Calculated properties

4H-silicon carbide, phosphorus-phosphorus pair (P_Si–P_C), 4H polytype, charge +1, spin 1/2, on the hexagonal site of C and the quasi-cubic site of Si, about Cs symmetry, nucleus: P with 3 C at 1.79 to 1.80 Å and 1 P at 2.20 Å, part of the defect and with the most spin | HSE (remark: this charge is never the stable one) | spin density integrated over the atom's Voronoi cell 0.267 electrons | atomic s spin population ρs (PAW sphere) 0.008 electrons | atomic p spin population ρp (PAW sphere) 0.123 electrons | d contribution to the site's PAW-sphere spin magnetisation 0.036 electrons
baddeleyite-type hafnium oxide, sulfur-lanthanum pair (S_O–La_Hf), charge 0, spin 1/2, on the O site with 3 Hf at a mean 2.08 Å, about C1 symmetry, nucleus: O with 3 Hf at 2.10 to 2.15 Å, 2.55 Å from the atom with the most spin | r2SCAN on HSE06 geometries (remark: this charge is never the stable one) | spin density integrated over the atom's Voronoi cell 0.046 electrons